formula & space group & case & functional & adsorption energy of intact N₂ (RPBE) [eV] \\
\hline
KCo₂P₂(001) & #139 & - & RPBE & -0.14 \\
Tb2NiIr & Pmc21 & (011) surface & RPBE & -0.58 \\
SmCoSi2 & Cmcm & (110) surface & RPBE & -0.41 \\
TaFeP(210) & #62 & - & RPBE & -0.49 \\
PrOs₂B₂(111) & #70 & - & RPBE & -1.05 \\
Nb₂TcRhAs₂(101̄) & #11 & - & RPBE & -0.45 \\
CaLaPdGa(001) & #38 & - & RPBE & -0.36 \\
HfV2Ru5Ge2 & R-3m & (0001) surface & RPBE & -1.21 \\
LaNiGa₂(131) & #65 & - & RPBE & -0.36 \\
TcAuAl2 & P4/mmm & (111) surface & RPBE & -0.71 \\